r2SCAN gives the Si_Mo-H_i pair in Mo [Im-3m] (108-site supercell, 4.75 Å apart, sharing 1 host neighbour, H beside 4 Mo) (remark: not checked against measurements) a pair binding energy (positive when binding is favorable) of 0.029 eV.

RPBE on rescaled r2SCAN geometries gives the Cu_Ru-O_i pair in intermetallic RuAl [Pm-3m] (CsCl type structure, 108-site supercell) (remark: not checked against measurements; the interaction reaches far, so further shells and periodic images may matter) a maximum binding energy among the configurations examined (attraction positive) of 0.135 eV.

RPBE on rescaled r2SCAN geometries gives the defect pair of copper and off-center oxygen, each replacing one nickel atom, in intermetallic NiAl [Pm-3m] (CsCl type structure, 108-site supercell, 3.12 Å apart, on lattice sites 2.86 Å apart, sharing 2 host neighbours, O beside 4 Al and 1 Ni) (remark: not checked against measurements; may include binding to the vacancy beside O) a pair binding energy (positive when binding is favorable) of -0.067 eV.

HSE06-D3(BJ) on r2SCAN+rVV10 geometries predicts that atomic Se (one atom) on free-standing graphene with a single-ring hexavacancy lined by 6 O atoms in place of its rim carbons (remark: barely checked against measurements) has a BE at the most stable site (vs. gas-phase atom, positive if bound) of 1.16 eV.

PBEsol on rescaled r2SCAN geometries gives the substitutional Mn-Mn pair on Cu sites in Cu [Fm-3m] (108-site supercell) (remark: the same calculation in r2SCAN missed its lab check on indium's pairs in Cu and Ag) a maximum binding energy among the configurations examined (attraction positive) of 0.093 eV.

r2SCAN predicts that the H_i-O_i defect pair in Ru [P63/mmc] (96-site supercell, 2.44 Å apart, sharing 2 host neighbours, H beside 6 Ru, O beside 4 Ru) (remark: not checked against measurements) has a pair binding energy (positive when binding is favorable) of -0.108 eV.

rev-vdW-DF2 on r2SCAN+rVV10 geometries gives Cs single atom + V_Te(top) + V_Te(bottom), same column, in free-standing 1H-MoTe2 monolayer (remark: the same calculation in r2SCAN+rVV10 missed its lab check) a binding strength at the deepest site, measured from the isolated atom (positive if bound) of 2.35 eV, an E_TS − E_free atom for penetration through the sheet of 0.28 eV, a most favourable site energy, adatom on the perfect sheet taken as zero of -0.95 eV and a transition-state energy for passing through the sheet, relative to an adatom on the pristine sheet of 1.67 eV.

HSE06-D3(BJ) on r2SCAN+rVV10 geometries predicts that one F atom on free-standing graphene with a four-atom hole (one C and its three neighbours) whose 6 rim atoms each carry one H (remark: barely checked against measurements) has a BE at the most stable site (vs. gas-phase atom, positive if bound) of 3.02 eV, a formation energy at the deepest site with ½ F2 as reference of -2.26 eV and an energy of the most stable site referenced to the pristine-sheet adatom of -1.78 eV.